Within transition-state theory with Eckart tunneling on PBE0-D3(BJ)//ωB97X-D3(BJ), the homogeneous gas reaction in which Mo(CH$_{3}$)$_{3}$F$_{3}$ and Al(CH$_{3}$)$_{3}$ swap ligands to yield Mo(CH$_{3}$)$_{4}$F$_{2}$ and Al(CH$_{3}$)$_{2}$F (remark: not checked against measurements; in ωB97M-V at 300 °C it's limited by collisions, so only an upper bound; overstated, as the saddle lies below the reactants) is found to have a log10 of the high-pressure-limit rate constant (cm³ molecule⁻¹ s⁻¹) at 100 °C of -9.5, a log10 of the high-pressure-limit rate constant (cm³ molecule⁻¹ s⁻¹) at 200 °C of -9.5, a log10 of the high-pressure-limit rate constant (cm³ molecule⁻¹ s⁻¹) at 300 °C of -10.1 and a log10 of the high-pressure-limit rate constant (cm³ molecule⁻¹ s⁻¹) at 400 °C of -10.8.
the gas-phase protolysis Al(CH3CH(CH3)O)(CH3)2 + CH3C(O)OH → Al(CH3CH(CH3)O)(CH3C(O)O)(CH3) + CH4 was studied in transition-state theory with Eckart tunneling on r2SCAN-D4//ωB97X-D3(BJ) (remark: the same calculation in ωB97M-V missed its lab check on rates; overstated, as the saddle lies below the reactants), where its log10 of the high-pressure-limit rate constant (cm³ molecule⁻¹ s⁻¹) at 100 °C equals -9.5, its log10 of the high-pressure-limit rate constant (cm³ molecule⁻¹ s⁻¹) at 200 °C equals -9.4, its log10 of the high-pressure-limit rate constant (cm³ molecule⁻¹ s⁻¹) at 300 °C equals -9.4 and its log10 of the high-pressure-limit rate constant (cm³ molecule⁻¹ s⁻¹) at 400 °C equals -9.7.
the gas-phase abstraction Ru(cod)(CO)3 + Cl → Ru(cyclo[CH2CH2CHCHCH2CHCHCH])(CO)3 + HCl (cod: 1,5-cyclooctadiene) was studied in transition-state theory with Eckart tunneling on ωB97M-V//ωB97X-D3(BJ) (remark: not checked against measurements; in ωB97M-V at 300 °C it's limited by collisions, so only an upper bound; overstated, as the saddle lies below the reactants), where its log10 of the high-pressure-limit rate constant (cm³ molecule⁻¹ s⁻¹) at 100 °C equals -9.4, its log10 of the high-pressure-limit rate constant (cm³ molecule⁻¹ s⁻¹) at 200 °C equals -9.4, its log10 of the high-pressure-limit rate constant (cm³ molecule⁻¹ s⁻¹) at 300 °C equals -9.3 and its log10 of the high-pressure-limit rate constant (cm³ molecule⁻¹ s⁻¹) at 400 °C equals -9.3.
the homogeneous gas reaction in which TaBr$_{5}$ and GeH$_{4}$ swap ligands to yield TaHBr$_{4}$ and GeH$_{3}$Br was studied in transition-state theory with Eckart tunneling on PW6B95-D3(BJ)//ωB97X-D3(BJ) (remark: not checked against measurements), where its log10 of the high-pressure-limit rate constant (cm³ molecule⁻¹ s⁻¹) at 100 °C equals -24.1, its log10 of the high-pressure-limit rate constant (cm³ molecule⁻¹ s⁻¹) at 200 °C equals -21.8, its log10 of the high-pressure-limit rate constant (cm³ molecule⁻¹ s⁻¹) at 300 °C equals -20.3 and its log10 of the high-pressure-limit rate constant (cm³ molecule⁻¹ s⁻¹) at 400 °C equals -19.2.
the gas-phase abstraction reaction of Cl atoms with SiH(CH$_{3}$)$_{3}$ to give Si(CH$_{3}$)$_{3}$ and HCl was studied in transition-state theory with Eckart tunneling on PBE0-D3(BJ)//ωB97X-D3(BJ) (remark: in ωB97M-V at 300 °C it's limited by collisions, so only an upper bound; overstated, as the saddle lies below the reactants), where its log10 of the high-pressure-limit rate constant (cm³ molecule⁻¹ s⁻¹) at 100 °C equals -9.3, its log10 of the high-pressure-limit rate constant (cm³ molecule⁻¹ s⁻¹) at 200 °C equals -9.3, its log10 of the high-pressure-limit rate constant (cm³ molecule⁻¹ s⁻¹) at 300 °C equals -9.3 and its log10 of the high-pressure-limit rate constant (cm³ molecule⁻¹ s⁻¹) at 400 °C equals -9.2.
the gas-phase protolysis Ti(CH3)(NH2)Cp2 + NH3 → Ti(NH2)2Cp2 + CH4 was studied in transition-state theory with Eckart tunneling on PW6B95-D3(BJ)//ωB97X-D3(BJ) (remark: the same calculation in ωB97M-V missed its lab check on rates), where its log10 of the high-pressure-limit rate constant (cm³ molecule⁻¹ s⁻¹) at 100 °C equals -33.5, its log10 of the high-pressure-limit rate constant (cm³ molecule⁻¹ s⁻¹) at 200 °C equals -29.2, its log10 of the high-pressure-limit rate constant (cm³ molecule⁻¹ s⁻¹) at 300 °C equals -26.4 and its log10 of the high-pressure-limit rate constant (cm³ molecule⁻¹ s⁻¹) at 400 °C equals -24.3.
Within transition-state theory with Eckart tunneling on PBE0-D3(BJ)//ωB97X-D3(BJ), SiCl(CH$_{3}$)$_{3}$ + OH → SiCl(CH$_{2}$)(CH$_{3}$)$_{2}$ + H$_{2}$O (abstraction, gas phase) is found to have a log10 of the high-pressure-limit rate constant (cm³ molecule⁻¹ s⁻¹) at 100 °C of -11.0, a log10 of the high-pressure-limit rate constant (cm³ molecule⁻¹ s⁻¹) at 200 °C of -11.3, a log10 of the high-pressure-limit rate constant (cm³ molecule⁻¹ s⁻¹) at 300 °C of -11.5 and a log10 of the high-pressure-limit rate constant (cm³ molecule⁻¹ s⁻¹) at 400 °C of -11.5.
the gas-phase ligand exchange Ru(MeCp)2 + AlCl3 → Ru(MeCp)Cl + Al(MeCp)Cl2 was studied in transition-state theory with Eckart tunneling on r2SCAN-D4//ωB97X-D3(BJ) (remark: not checked against measurements; in ωB97M-V at 300 °C it's limited by the products' separation, so only an upper bound), where its log10 of the high-pressure-limit rate constant (cm³ molecule⁻¹ s⁻¹) at 100 °C equals -39.4, its log10 of the high-pressure-limit rate constant (cm³ molecule⁻¹ s⁻¹) at 200 °C equals -32.7, its log10 of the high-pressure-limit rate constant (cm³ molecule⁻¹ s⁻¹) at 300 °C equals -28.3 and its log10 of the high-pressure-limit rate constant (cm³ molecule⁻¹ s⁻¹) at 400 °C equals -25.2.
Within transition-state theory with Eckart tunneling on PW6B95-D3(BJ)//ωB97X-D3(BJ), the gas-phase reaction Ir(hfac)(CO)$_{2}$ + SiH$_{2}$Cl$_{2}$ → Ir(SiH$_{2}$Cl)(hfac)Cl(CO)$_{2}$ (hfac: hexafluoroacetylacetonate) (remark: the same calculation in ωB97M-V missed its lab check on rates; may be far slower at low pressure) is found to have a log10 of the high-pressure-limit rate constant (cm³ molecule⁻¹ s⁻¹) at 100 °C of -27.8, a log10 of the high-pressure-limit rate constant (cm³ molecule⁻¹ s⁻¹) at 200 °C of -25.1, a log10 of the high-pressure-limit rate constant (cm³ molecule⁻¹ s⁻¹) at 300 °C of -23.4 and a log10 of the high-pressure-limit rate constant (cm³ molecule⁻¹ s⁻¹) at 400 °C of -22.2.
Within transition-state theory with Eckart tunneling on PW6B95-D3(BJ)//ωB97X-D3(BJ), the gas-phase silylation Rh(CH2CHCH2)3 + Si2Cl6 → Rh(CH2CHCH2)2(SiCl3) + SiCl3CH2CHCH2 (remark: not checked against measurements; part of the path wasn't followed, so the barrier may be higher) is found to have a log10 of the high-pressure-limit rate constant (cm³ molecule⁻¹ s⁻¹) at 100 °C of -31.2, a log10 of the high-pressure-limit rate constant (cm³ molecule⁻¹ s⁻¹) at 200 °C of -28.1, a log10 of the high-pressure-limit rate constant (cm³ molecule⁻¹ s⁻¹) at 300 °C of -26.0 and a log10 of the high-pressure-limit rate constant (cm³ molecule⁻¹ s⁻¹) at 400 °C of -24.6.
Within transition-state theory with Eckart tunneling on r2SCAN-D4//ωB97X-D3(BJ), the gas-phase SiH$_{2}$Cl$_{2}$ oxidative addition to Ir(Me-amd)(CO)$_{2}$ (product Ir(Me-amd)(SiH$_{2}$Cl)Cl(CO)$_{2}$) (Me-amd: N,N'-dimethylacetamidinate) (remark: the same calculation in ωB97M-V missed its lab check on rates; may be far slower at low pressure) is found to have a log10 of the high-pressure-limit rate constant (cm³ molecule⁻¹ s⁻¹) at 100 °C of -24.6, a log10 of the high-pressure-limit rate constant (cm³ molecule⁻¹ s⁻¹) at 200 °C of -22.7, a log10 of the high-pressure-limit rate constant (cm³ molecule⁻¹ s⁻¹) at 300 °C of -21.5 and a log10 of the high-pressure-limit rate constant (cm³ molecule⁻¹ s⁻¹) at 400 °C of -20.6.
the gas-phase addition MoO2(acac)2 + NH3 → Mo(NH2O)(acac)2(OH) (acac: acetylacetonate) was studied in transition-state theory with Eckart tunneling on r2SCAN-D4//ωB97X-D3(BJ) (remark: not checked against measurements; needs a change of spin, so may be far slower; may be far slower at low pressure; a path in another spin may be far faster), where its decadic logarithm of the infinite-pressure rate coefficient in cm³ s⁻¹ molecule⁻¹ for the triplet route at 100 °C equals -52.2, its decadic logarithm of the infinite-pressure rate coefficient in cm³ s⁻¹ molecule⁻¹ for the triplet route at 200 °C equals -44.0, its decadic logarithm of the infinite-pressure rate coefficient in cm³ s⁻¹ molecule⁻¹ for the triplet route at 300 °C equals -38.6 and its decadic logarithm of the infinite-pressure rate coefficient in cm³ s⁻¹ molecule⁻¹ for the triplet route at 400 °C equals -34.8.
Within transition-state theory with Eckart tunneling on ωB97M-V//ωB97X-D3(BJ), the protonolysis reaction Al(CH$_{3}$)$_{2}$Cl + (CH$_{3}$)$_{3}$CNH$_{2}$ → Al((CH$_{3}$)$_{3}$CNH)(CH$_{3}$)Cl + CH$_{4}$ in the gas phase (remark: this method missed its lab check on rates) is found to have a log10 of the high-pressure-limit rate constant (cm³ molecule⁻¹ s⁻¹) at 100 °C of -17.3, a log10 of the high-pressure-limit rate constant (cm³ molecule⁻¹ s⁻¹) at 200 °C of -17.0, a log10 of the high-pressure-limit rate constant (cm³ molecule⁻¹ s⁻¹) at 300 °C of -16.8 and a log10 of the high-pressure-limit rate constant (cm³ molecule⁻¹ s⁻¹) at 400 °C of -16.5.
the gas-phase abstraction Mo(PhMe)2 + CH3 → Mo(cyclo[C(CH2)CHCHCHCHCH])(PhMe) + CH4 was studied in transition-state theory with Eckart tunneling on PBE0-D3(BJ)//ωB97X-D3(BJ) (remark: not checked against measurements), where its log10 of the high-pressure-limit rate constant (cm³ molecule⁻¹ s⁻¹) at 100 °C equals -17.4, its log10 of the high-pressure-limit rate constant (cm³ molecule⁻¹ s⁻¹) at 200 °C equals -16.6, its log10 of the high-pressure-limit rate constant (cm³ molecule⁻¹ s⁻¹) at 300 °C equals -16.1 and its log10 of the high-pressure-limit rate constant (cm³ molecule⁻¹ s⁻¹) at 400 °C equals -15.6.
Within transition-state theory with Eckart tunneling on PW6B95-D3(BJ)//ωB97X-D3(BJ), the homogeneous gas reaction in which WOCl$_{4}$ and In(CH$_{3}$)$_{3}$ swap ligands to yield WO(CH$_{3}$)Cl$_{3}$ and In(CH$_{3}$)$_{2}$Cl (remark: not checked against measurements; overstated, as the saddle lies below the reactants) is found to have a log10 of the high-pressure-limit rate constant (cm³ molecule⁻¹ s⁻¹) at 100 °C of -13.7, a log10 of the high-pressure-limit rate constant (cm³ molecule⁻¹ s⁻¹) at 200 °C of -14.2, a log10 of the high-pressure-limit rate constant (cm³ molecule⁻¹ s⁻¹) at 300 °C of -14.4 and a log10 of the high-pressure-limit rate constant (cm³ molecule⁻¹ s⁻¹) at 400 °C of -14.6.
RuF₅ + (CH₃)₂NNH₂ → Ru(CH₃N(CH₃)NH)F₄ + HF (protonolysis, gas phase) was studied in transition-state theory with Eckart tunneling on ωB97M-V//ωB97X-D3(BJ) (remark: this method missed its lab check on rates; in ωB97M-V at 300 °C it's limited by collisions, so only an upper bound; needs a change of spin, so may be far slower; overstated, as the saddle lies below the reactants), where its log10 of the second-order rate constant (cm^3 molecule^-1 s^-1) for the S = 3/2 pathway at 100 °C in the infinite-pressure limit equals -9.5, its log10 of the second-order rate constant (cm^3 molecule^-1 s^-1) for the S = 3/2 pathway at 200 °C in the infinite-pressure limit equals -9.4, its log10 of the second-order rate constant (cm^3 molecule^-1 s^-1) for the S = 3/2 pathway at 300 °C in the infinite-pressure limit equals -9.4 and its log10 of the second-order rate constant (cm^3 molecule^-1 s^-1) for the S = 3/2 pathway at 400 °C in the infinite-pressure limit equals -9.4.